When Cu randomly substituted for Al in AlCu in No. 12 (concentration 24% on the aluminum sublattice, 12.0 per 100 sites overall) is calculated with r²SCAN on PBEsol geometries (remark: a cell changed shape, which a film might not allow), the rough proportion of the projected density of states (PDOS) at the Fermi energy due to aluminum is 17 % and the rough proportion of the projected density of states (PDOS) at the Fermi energy due to copper is 83 %.

We ran r2SCAN meta-GGA on an O atom (bonded to 3 In; 2.84 Å from the defect) at interstitial H (charge -1; as H on metal; nearest metals In at 1.9 Å, In at 2.0 Å, Ga at 3.2 Å, Ga at 3.3 Å and In at 3.3 Å) in a-InGaZnO (In:Ga:Zn = 2:1:1) (remark: not checked against measurements; a learned potential made the glass; usually not the lowest form at this charge; without the cell's charged background, about 0.2 eV higher per unit of positive charge; with the core hole its sign may differ) and found that its O 1s XPS binding energy shift (initial-state approximation) referenced to the mean of all O sites in the defect-free film is -0.56 eV and its initial-state oxygen 1s core-electron binding energy minus that of the same atom without the defect is -0.07 eV.

We ran optB88-vdW//rev-vdW-DF2 on the reaction Ir(EtCp)(cod)(g) + 81/2 N2O(g) → Ir(s) + 15 CO2(g) + 81/2 N2(g) + 21/2 H2O(g) (cod: 1,5-cyclooctadiene) (remark: this method missed its lab check, putting depositions too far uphill) and found that its ΔE_rxn (electronic) is -98.56 eV, its reaction free energy at 200 °C with each gas at 1 bar is -118.27 eV, its reaction free energy at 300 °C with each gas at 1 bar is -121.99 eV and its reaction free energy at 400 °C with each gas at 1 bar is -125.78 eV.

We ran r2SCAN meta-GGA on a pair of substitutional manganese (replacing aluminum) and interstitial nitrogen atoms in Al in No. 225 (supercell, N_sites = 108) (remark: not checked against measurements; may not be converged with the k-mesh) and found that its binding energy of the lowest-energy configuration found (positive = attractive) is 0.057 eV.